Computed values

formula, system, theory, remark, result
splitting of RhCl(PF3)2* into RhCl(PF3)* and PF3* on the (211) face of rhodium with preadsorbed hydrogen at 11.2 × 10¹⁴ cm⁻², 1.78 nm² of surface per periodic cell, optB88-vdW//rev-vdW-DF2, the same calculation in rev-vdW-DF2 missed its lab check on clean surfaces' barriers; an earlier saddle may be higher; a reactant or product has no intact minimum, "transition-state level on the energy profile, with the gas-phase reactant as zero -3.21 eV"
(111)-oriented germanium in which every top surface atom carries one H atom, "etch step (*Ge)3GeH + Cl2(g) → (*Ge)2GeHCl + *GeCl (Cl2 breaking the Ge-Ge back bond), computational cell spanning 1.25 nm² in the surface plane", rev-vdW-DF2//r2SCAN+rVV10, not checked against measurements, reaction energy ΔE at the best site identified (product minus isolated reactants) -0.42 eV
baddeleyite (ZrO2), "pair made of a Sc substitutional on Zr and a N substitutional on O (Sc_{Zr}–N_{O}), charge +1, spin 1/2, on the O site with 3 Zr at a mean 2.09 Å, about C1 symmetry, nucleus: O with 2 Zr at 2.03 to 2.12 Å and 1 Sc at 2.12 Å, 2.65 Å from the atom with the most spin", HSE06, -, isotropic hyperfine parameter a for ¹⁷O -4.67 MHz; anisotropic ¹⁷O hyperfine coupling constant b (A∥ = a + 2b) -3.54 MHz; CQ(¹⁷O) 0.25 MHz; EFG asymmetry parameter η 0.51; Voronoi atomic spin population ρ 0.022 electrons; PAW-sphere s spin population of the atom 0.001 electrons
single-layer WSe2 stacked on polar single-layer CuBiP2Se6, "cells: 2×2 on 1×1, strained to fit: polar layer, polar-layer dipole: from away (initial) to toward WSe2 (final)", optB86b-vdW, not checked against measurements, "change in the vacuum-to-vacuum electrostatic potential difference, Δ(φ_above − φ_below) 0.645 V; shift in mean atomic-site electrostatic potential of WSe2 with respect to that of the polar layer 0.342 V"